Computed values

Calculations on Pb2BeSi2O7 in P42/mnm with DFT-r2SCAN yield a crystal density of 6.29 g/cm^3, an energy above the lowest-energy combination of other phases of 45 meV atom⁻¹ and a cohesive energy E$_c$ of 5.65 eV/atom.
With r2SCAN+U, we obtain for K$_2$CoSi$_3$O$_9$ in P6$_3$/m a crystal density of 3.26 g/cm^3 and an energy above the lowest-energy combination of other phases of 63 meV atom⁻¹.
Calculations on Ba$_2$MgH$_6$ in P6$_3$mc with r2SCAN+rVV10 yield a crystal density of 3.99 g/cm^3, an energy above the lowest-energy combination of other phases of 8 meV atom⁻¹ and a cohesive energy E$_c$ of 2.85 eV/atom.
Calculations on Sc$_2$HfTaN$_4$ in P4/mmm with DFT-r2SCAN yield a crystal density of 9.47 g/cm^3, an energy above the lowest-energy combination of other phases of 100 meV atom⁻¹, a cohesive energy E$_c$ of 7.08 eV/atom and a density of states at the Fermi energy of 0.27 per eV per atom.
With DFT-r2SCAN, we obtain for CsBe$_4$P$_3$ in P4/mmm a crystal density of 3.18 g/cm^3, an energy above the lowest-energy combination of other phases of -29 meV atom⁻¹ and a cohesive energy E$_c$ of 3.72 eV/atom.
With DFT-r2SCAN, we obtain for Cs$_5$Mo$_4$AsO$_{16}$ in P$\bar{1}$ (without spin polarization) a crystal density of 4.29 g/cm^3 and a cohesive energy E$_c$ of 5.00 eV/atom.
Calculations on Zn$_3$Re$_4$Si$_5$O$_6$N$_{10}$ in R3m (without spin polarization) with DFT-r2SCAN yield a crystal density of 8.04 g/cm^3 and a cohesive energy E$_c$ of 5.55 eV/atom.
With DFT-r2SCAN, we obtain for Sc6SbSe3 in P21/m a crystal density of 4.66 g/cm^3, an energy above the lowest-energy combination of other phases of 94 meV atom⁻¹, a cohesive energy E$_c$ of 4.71 eV/atom and a density of states at the Fermi energy of 0.61 per eV per atom.
With DFT-r2SCAN, we obtain for SrRhGe$_3$ in I4mm a crystal density of 6.75 g/cm^3, an energy above the lowest-energy combination of other phases of -7 meV atom⁻¹, a cohesive energy E$_c$ of 4.38 eV/atom and a density of states at the Fermi energy of 0.33 per eV per atom.
With DFT-r2SCAN, we obtain for La$_2$Zr$_2$O$_5$Se$_2$ in I4/mmm a crystal density of 5.60 g/cm^3, an energy above the lowest-energy combination of other phases of 15 meV atom⁻¹ and a cohesive energy E$_c$ of 6.83 eV/atom.
With DFT-r2SCAN, we obtain for Hf4Ta4Si9As3SeS3 in P4mm a crystal density of 8.79 g/cm^3, an energy above the lowest-energy combination of other phases of 26 meV atom⁻¹, a cohesive energy E$_c$ of 5.82 eV/atom and a density of states at the Fermi energy of 0.19 per eV per atom.
Calculations on RbRh8Al6Te2 in P4/mmm with DFT-r2SCAN yield a crystal density of 7.51 g/cm^3, an energy above the lowest-energy combination of other phases of 8 meV atom⁻¹, a cohesive energy E$_c$ of 5.13 eV/atom and a density of states at the Fermi energy of 0.35 per eV per atom.